r2SCAN+D3(BJ) predicts that As1 I3 (space group R3̄) (under an applied pressure of 1 GPa) has a theoretical band gap of 2.15 eV. Experiment gives As1 I3 (R-3) at ambient pressure a band gap of 2.54 eV (single crystal, linear extrapolation to 0 K).
LDA gives tungsten molybdenum tantalum selenide (W₂MoTaSe₈) (space group P3m1) (under an applied pressure of 4 GPa) a theoretical band gap of 0.00 eV.
PBE predicts that MgCuF4 (space group Cmmm) (on the lattice of MgMnF4) has a mean distance to the nearest neighbour of 2.065 Å and a mean distance from the Cu site to its 6 nearest neighbours of 2.093 Å.
PBEsol predicts that hafnium molybdenum nitride (HfMoN₂) (space group P3̄m1) (uniaxially strained by +0.75% along [11̄00]) has a density of states within about 0.2 eV of the Fermi level of 0.279 states/eV per atom.